P-site Ge in ZB indium phosphide (most stable configuration of each charge state) was studied in HSE, where its change in defect formation energy at -1.5% volumetric strain under hydrostatic deformation, charge state -1, Fermi level at the VBM equals 46 meV, its change in defect formation energy at +1.5% volumetric strain under hydrostatic deformation, charge state -1, Fermi level at the VBM equals -46 meV, its formation energy relative to the unstrained crystal at -2% biaxial strain in the (001) plane, most stable orientation, defect charge -1, Fermi energy at the valence band edge equals -19 meV, its formation energy relative to the unstrained crystal at +2% biaxial strain in the (001) plane, most stable orientation, defect charge -1, Fermi energy at the valence band edge equals -185 meV, its ΔE_form (-1% strain, uniaxial stress ∥ [110], q = -1, E_F at VBM, most stable orientation) equals -38 meV and its ΔE_form (+1% strain, uniaxial stress ∥ [110], q = -1, E_F at VBM, most stable orientation) equals -46 meV.
Within r2SCAN on r2SCAN+rVV10 geometries, a Si atom (bonded to H and 3 Cl) of intact adsorbed SiHCl3 on W(110) (clean surface) (θ = 0.88 nm⁻²) (remark: at best metastable, as a reacted form is lower) is found to have a ground-state q_Bader(Si) of 2.80 e, a Bader charge on core-ionised Si, counting the hole's positive charge of 1.77 e and a ΔN_Bader of the adsorbate (core-hole state minus ground state, overestimates charge transfer) of 0.90.
Within HSE06-D3(BJ)//r2SCAN+rVV10, the reaction O-Ta(NMe2)4* + H → O-Ta(NMe2)3(NMeCH2)* + H2 (hydrogen abstraction by a radical; following O-H* + Ta(NMe2)5 → O-Ta(NMe2)4* + HNMe2; the grafted Ta is bonded to one O of the surface) on silanol-terminated SiO₂(101) in the α-cristobalite structure, α_OH = 4.9 OH/nm² (single silanols only) (surface supercell of 1.63 nm²) (remark: not checked against measurements) is found to have an adsorption energy before reaction, E(adsorbed) − E(separated) of 0.06 eV, a reaction energy after desorption of the gaseous product, relative to the separated reactants of -0.64 eV, a reaction energy from separated reactants to adsorbed products, before desorption of -0.68 eV and an energy needed to release the adsorbed product into the gas phase of 0.04 eV.
N in an interstitial position in 4H-silicon carbide (net spin moment: 1 μB for charge +2, 0 μB for charge +1) was studied in HSE (remark: such energies were too low in their lab check), where its vertical luminescence energy for conduction-band electron capture, initial defect charge +2 equals 2.48 eV and its vertical hole photoionization energy of the defect in charge state +2 equals 0.66 eV.
Within HSE, a Si dangling bond (backed by two Si and one O) with P in place of the Si near the interface of HfO2 on Si(001) (0.6 Å inside the Si from interface 2, where its bottom (001) surface meets HfO₂) (remark: one site in one model) is found to have a total spin magnetisation in charge state 0 of 0.00 Bohr magnetons, a shortest bond length of the P atom, to O, charge state 0 of 1.632 Å and a partial charge of the phosphorus atom from intrinsic atomic orbitals, charge state 0 of 0.35 e.
Within DLPNO-CCSD(T)/CBS//B3LYP-D4 plus ωB97M-V/SMD solvation, the reaction of liquid water with Si(GeH₃)F₂-H (a cluster model of SiGe) that breaks the Si-H bond (model with 3 extra explicit waters, reacting associatively in pure water) (remark: this method missed its lab check) is found to have a free energy of the pre-reaction complex with respect to the isolated reactants at 25 °C of 24.8 kJ/mol, a Gibbs free energy of the first transition state (Si-O bond formation and 2 H transfers) relative to the separated reactants at 25 °C of 65.2 kJ/mol, a ΔG(INT) vs. separated reactants (adduct, 25 °C) of 40.0 kJ/mol, a free energy of the second transition state (Si–H bond breaking and hydrogen transfer) with respect to the isolated reactants at 25 °C of 76.7 kJ/mol and a relative Gibbs energy of the post-reaction complex (25 °C, separated reactants as zero) of -81.1 kJ/mol.
the gas-phase reaction Zr(OMe)3(OiPr) → Zr(OH)(OMe)3 + propene was studied in transition-state theory on PBE0-D3(BJ) (remark: not checked against measurements), where its log10 of the high-pressure-limit unimolecular rate constant k∞ in s⁻¹ at 200 °C equals -15.6, its log10 of the high-pressure-limit unimolecular rate constant k∞ in s⁻¹ at 300 °C equals -10.5 and its log10 of the high-pressure-limit unimolecular rate constant k∞ in s⁻¹ at 400 °C equals -6.8.
Within r2SCAN with semicore states, a Zn atom (bonded to 4 O at 1.87 to 2.10 Å) in InGaZnO₄ (amorphous, low density, 4.75 g/cm³) (quenched sample no. 3, free of defects) (remark: such values missed their lab check; a learned potential made the glass) is found to have a C_Q (e²qQ/h) of ⁶⁷Zn of -33.1 MHz.
Within GGA-PBEsol, Al₄Sr₁₀Si₆O (No. 71) (structure optimized with r2SCAN, axes chosen so that c > b > a) is found to have a specific Sharvin conductance, (001) plane of 0.0270 ×10¹⁵ S/m², a specific Sharvin conductance, (100) plane of 0.137 ×10¹⁵ S/m², a specific Sharvin conductance, (010) plane of 0.0265 ×10¹⁵ S/m², a specific Sharvin conductance, (110) plane of 0.129 ×10¹⁵ S/m², a specific Sharvin conductance, (101) plane of 0.132 ×10¹⁵ S/m² and a specific Sharvin conductance, (011) plane of 0.0287 ×10¹⁵ S/m².
Y-doped antipolar orthorhombic Pbca HfO₂ with 12.5% Y on the cation sites and 3.12% charge-compensating O vacancies on the O sites (fully relaxed Hf₂₈Y₄O₆₂ supercell, one special quasi-random structure) was studied in GGA-PBEsol (remark: not checked against measurements), where its energy relative to the polar orthorhombic Pca2_1 phase equals -3.0 meV per formula unit.
Within PBE0-D3(BJ) on r2SCAN+rVV10 geometries, the reaction Si-Si + H2O → Si-OH + H-Si of one molecule with one Si-Si bond in a-SiOₓ (x = 1.75, Si₄₀O₇₀ model) (at one 2.32 Å bond picked for a low transition state and as typical, with the attacked Si bonded to 3 O and 1 Si, and the leaving Si to 3 O and 1 Si at angles of 103°, 111° and 119° to the bond) (remark: not checked against measurements; the glass is a bond-switching model) is found to have an encounter complex energy relative to the infinitely separated molecule and glass of -0.42 eV.
An O atom (bonded to 2 Ga and 2 Zn; to 1 Ga and 2 Zn without the defect; 3.56 Å from the defect) at interstitial H (charge +1; as a hydroxyl; nearest metals Zn at 2.4 Å, Zn at 2.5 Å, Zn at 2.6 Å, Zn at 2.8 Å and Zn at 2.9 Å) in In-Ga-Zn oxide (amorphous, 1:3:6 metal atomic ratio) was studied in r²SCAN (remark: not checked against measurements; a learned potential made the glass; includes a lasting rearrangement of the glass; without the cell's charged background, about 0.2 eV higher per unit of positive charge; with the core hole its sign may differ), where its O 1s binding energy shift in the initial-state approximation, relative to the O mean in the pristine film equals 0.18 eV and its initial-state O 1s core-level binding energy shift relative to the same atom in the defect-free structure equals 0.26 eV.
Within r²SCAN, B substituting for Si at the coincidence interface of Si-terminated NiSi2(111) with Ti-terminated TiN(111) (substitutional on Si (1.0 Å from the interface plane, one solute per 0.88 nm²), 7:12 commensurate cells, misorientation 10.9°, TiN strains -2.8% and -2.8%) (remark: not checked against measurements; an idealized interface, with no sites tried inside the TiN) is found to have a solute segregation energy, referenced to a substitutional site in bulk NiSi₂ (negative values favour segregation) of -0.35 eV.
Ce-alloyed polar Pca2₁ ZrO₂ with Ce on 6.25% of cation sites ((111)-oriented film at -3% epitaxial strain, biaxial, one Zr₃₀Ce₂O₆₄ special quasirandom structure, uniform switching through the Pbcm phase, oxygen ions passing through the cation planes) was studied in r2SCAN+rVV10, where its volume per cation at the transition state equals 32.63 Å3 and its calculated energy band gap (at the transition state) equals 2.5 eV.
Zn-site Cd in zincite (zinc oxide) (under the most favourable growth conditions for the dopant, Δμ_Cd = -1.42 eV and Δμ_Zn = -2.18 eV relative to the elemental phases) was studied in r2SCAN with HSE06 band edges (remark: not checked against measurements), where its defect formation energy at the valence band maximum (q = 0) equals 0.34 eV and its defect formation enthalpy with the Fermi energy at midgap equals 0.34 eV.
Within r²SCAN, an O atom (bonded to 4 In; 3.74 Å from the defect) at interstitial H (charge -1; as H on metal; nearest metals Ga at 1.7 Å, In at 1.7 Å, Ga at 2.6 Å, In at 2.9 Å and In at 3.4 Å) in amorphous indium-gallium oxide (3:1 In:Ga) (remark: such values missed their lab check; a learned potential made the glass; usually not the lowest form at this charge; includes a lasting rearrangement of the glass; the sign means little, as η is near 1) is found to have a ¹⁷O quadrupolar coupling constant C_Q of -1.51 MHz and an asymmetry parameter of the nuclear quadrupole interaction of 1.